Calculated properties

Formula, Symmetry, System, Method, Largest spin moment on one atom [μB]
CsFeI3, P63/mmc, FM ordering, HSE06, 3.696